Computed values

Crystal & Case & Theory & ⁶⁹Ga quadrupole coupling constant [MHz] & Spin-up minus spin-down electron count in the atom's Voronoi cell [electrons] \\
\hline
gallium nitride & Au(Ga) defect, charge -1, spin 1/2, about C3v symmetry, nucleus: Ga with 4 N at 1.95 to 1.96 Å, 5.19 Å from the atom with the most spin & DD-PBE0 on HSE06 geometries & 4.61 & 0.001 \\